Simulation summary

Within DFT (r2SCAN), PaAl3 in Pm-3m is found to have an enthalpy of formation of -0.25 eV atom⁻¹.
Li2CdSiO4 in I-42m, No. 121 was studied in DFT (r2SCAN), where its shear modulus equals 44 GPa and its E equals 113 GPa.
Within r2SCAN+U+rVV10, RbCoO2 in I-42d, No. 122 is found to have a calculated E_gap of 1.31 eV.
Rb2HgF4 in R3m, No. 160 was studied in hybrid DFT (HSE06), where its calculated direct band gap equals 4.99 eV, its density equals 4.83 g/cc and its energy above the convex hull of competing phases equals 14 meV per atom.